Simulation summary

We ran PBEsol on WTaMo₄ (Cmmm) (remark: without LO-TO splitting) and found that its highest-frequency Γ mode without LO–TO splitting is 278 cm^-1.